Simulation summary

Calculations on tetragonal ordered Cd0.5Zn0.5Te (P-4m2) (-1.6% uniaxial deformation along [001]) with PET-MAD-S 1.6 (machine-learned potential) yield a ΔE vs. the undeformed cell of 0.816 meV per atom and a σ_uniaxial (tensile > 0) of -0.507 GPa.
Calculations on orthorhombic tridymite (silicon dioxide) (C2221) (-1% uniaxial deformation along [100]) with MACE-MPA-0 (machine-learned potential) yield a ΔE vs. the undeformed cell of 0.325 meV per atom and a σ_uniaxial (tensile > 0) of -0.659 GPa.
Calculations on zinc blende cadmium telluride (F-43m) (under biaxial strain of -3% in the (001) plane) with PW91 yield a ΔE vs. the undeformed cell of 7.854 meV per atom and a mean in-plane stress (negative in compression) of -1.151 GPa.
Calculations on monoclinic ordered NaSbTe0.5Se1.5 (Pm) (biaxially strained by -3% in the (001) plane, cell otherwise fixed) with PBE+D3(BJ) yield a ΔE vs. the undeformed cell of 16.30 meV per atom and a mean in-plane stress (negative in compression) of -3.531 GPa.
Calculations on zinc blende aluminum antimonide (under biaxial strain of +0.8% in the (001) plane) with PBEsol+D3(BJ)-ATM yield a ΔE vs. the undeformed cell of 0.909 meV per atom and a mean in-plane stress (negative in compression) of 0.637 GPa.
Calculations on CdB2HfO6 (R-3) (+2.4% biaxial strain in the (0001) plane) with PBEsol yield a ΔE vs. the undeformed cell of 10.54 meV per atom and a mean in-plane stress (negative in compression) of 6.711 GPa.
With GFN1-xTB (tight binding), we obtain for monoclinic ordered Sn0.5Ge0.5 (C2/m) (under biaxial strain of +0.75% in the (001) plane) a ΔE vs. the undeformed cell of 1.523 meV per atom and a mean in-plane stress (negative in compression) of 1.572 GPa.
With SevenNet-l3i5 (machine-learned potential), we obtain for orthorhombic Ti2MoWCN (Imm2) (biaxially strained by +1.5% in the (001) plane, cell otherwise fixed) a ΔE vs. the undeformed cell of 9.322 meV per atom and a mean in-plane stress (negative in compression) of 7.616 GPa.
With PBE, we obtain for cubic sodium selenoantimonate (biaxially strained by +2.4% in the (001) plane, cell otherwise fixed) a ΔE vs. the undeformed cell of 3.172 meV per atom and a mean in-plane stress (negative in compression) of 0.939 GPa.
Calculations on monoclinic ordered Si0.5Sn0.5 (Cm) (+1.5% uniaxial deformation along [010]) with GFN1-xTB (tight binding) yield a ΔE vs. the undeformed cell of 1.302 meV per atom and a σ_uniaxial (tensile > 0) of 1.041 GPa.
Calculations on hexagonal Co-Cu compound CoCu (P63/mmc) (+0.8% uniaxial deformation along [1-100]) with MACE-MPA-0 (machine-learned potential) yield a ΔE vs. the undeformed cell of 0.440 meV per atom and a σ_uniaxial (tensile > 0) of 1.552 GPa.
With vdW-DF-cx, we obtain for 2H delafossite copper indium oxide (under +2.4% shear between [11-20] and [0001]) a ΔE vs. the undeformed cell of 0.303 meV per atom and a shear stress τ of 0.286 GPa.
Calculations on trigonal InGa5SbAs5 (P3m1) (under biaxial strain of +1% in the (0001) plane) with r2SCAN yield a ΔE vs. the undeformed cell of 2.053 meV per atom and a mean in-plane stress (negative in compression) of 1.397 GPa.
With Vashishta (force field), we obtain for zinc-blende InP (F-43m) (+2.4% biaxial strain in the (001) plane) a ΔE vs. the undeformed cell of 8.200 meV per atom and a mean in-plane stress (negative in compression) of 2.060 GPa.
Calculations on rhombohedral ordered InGa0.5Al0.5Se3 (R3) (uniaxially strained by -1.5% along [11-20], zero transverse strain) with PET-MAD-S 1.6 (machine-learned potential) yield a ΔE vs. the undeformed cell of 1.919 meV per atom and a σ_uniaxial (tensile > 0) of -1.781 GPa.
With CHGNet 0.3.0 (machine-learned potential), we obtain for tetragonal Sr-Cd-Al-Bi compound Sr2CdAlBi4 (I-4m2) (biaxially strained by -4.5% in the (001) plane, cell otherwise fixed) (remark: doubtful: it relaxed to a cell whose proportions differ from the given one's by over 8%) a ΔE vs. the undeformed cell of 35.44 meV per atom and a mean in-plane stress (negative in compression) of -4.914 GPa.
With PET-MAD-S 1.6 (machine-learned potential), we obtain for a sheet of SbVC2 (+1.2% biaxial strain in its plane) a ΔE vs. the undeformed cell of 5.171 meV per atom and an avg. in-plane σ_2D (tension > 0) of 2.816 N/m.
Calculations on trigonal CdZrCSe (P3m1) (-2% uniaxial deformation along [0001]) with PBE+D2 yield a ΔE vs. the undeformed cell of 2.179 meV per atom and a σ_uniaxial (tensile > 0) of -1.588 GPa.
Calculations on orthorhombic ordered PbZr0.5Ti0.5O3 (Pmm2) (under biaxial strain of -1% in the (001) plane) with PBEsol yield a ΔE vs. the undeformed cell of 1.447 meV per atom and a mean in-plane stress (negative in compression) of -1.615 GPa.
With rigid-ion Morse (force field), we obtain for monoclinic Zr6TiGeO16 (C2) (under biaxial strain of -3.6% in the (001) plane) (remark: doubtful: the cell isn't fully relaxed) a ΔE vs. the undeformed cell of 41.92 meV per atom and a mean in-plane stress (negative in compression) of -16.08 GPa.
Calculations on cubic cesium hexaiodostannate(IV) (Fm-3m) (+2% uniaxial deformation along [001]) with r2SCAN yield a ΔE vs. the undeformed cell of 0.512 meV per atom and a σ_uniaxial (tensile > 0) of 0.196 GPa.
With SevenNet-l3i5 (machine-learned potential), we obtain for a nanosheet of ordered Ta0.5Nb0.5MoSe4 (+0.75% in-plane uniaxial strain perpendicular to the shortest lattice vector) a ΔE vs. the undeformed cell of 0.381 meV per atom and a uniaxial membrane stress (negative in compression) of 0.483 N/m.
With PET-OMat-S (machine-learned potential), we obtain for cubic Ba-Hg compound BaHg (Pm-3m) (biaxially strained by +2% in the (001) plane, cell otherwise fixed) a ΔE vs. the undeformed cell of 5.176 meV per atom and a mean in-plane stress (negative in compression) of 1.041 GPa.
Calculations on In5Al3P7As (Cm) (+1.5% biaxial strain in the (001) plane) with PET-OMAD-S (machine-learned potential) yield a ΔE vs. the undeformed cell of 3.137 meV per atom and a mean in-plane stress (negative in compression) of 1.357 GPa.